compound & symmetry & functional & hole effective mass (harmonic mean over directions) [m0] \\
\hline
Pb$_2$SnTiO$_6$ & R3m, rhombohedral & DFT (LDA) & 0.868 \\